V-substituted ZnO (P63mc, Zn-site dopant fraction 6.25%, dopant concentration 2.6×10²¹ cm⁻³), periodic array of neutral dopants, at the undoped r2SCAN lattice, no spin-orbit coupling
functional: r²SCAN
remark: not checked against measurements
projection of the CBM state onto V: 2.0 %
exchange splitting of the conduction band minimum (minority minus majority spin): 0.036 eV